Simulation summary

compound	case	functional	remark	mean nearest-neighbor distance of B [Å]	displacement of B from the lattice site [Å]	mean nearest-neighbor distance of the replaced atom in the undoped host [Å]
InAs (F-43m) with B on 3.12% of the In sites (5.6×10²⁰ cm⁻³)	periodic array of neutral dopants, at the undoped r2SCAN+rVV10 lattice, site symmetry -43m	DFT-r2SCAN	not checked against measurements	2.188	0.00	2.634
diamond-structure Si (Fd-3m) in which B replaces 1.85% of the atoms (N_B = 9.2×10²⁰ cm⁻³)	r2SCAN cell size and shape kept as before doping, periodically spaced neutral dopants, local point group -43m	DFT-r2SCAN	not checked against measurements	2.107	0.00	2.357